Computed values

1. MnSeTe (P3m1): rVV10 orbital moment of the most magnetic element 0.054 μB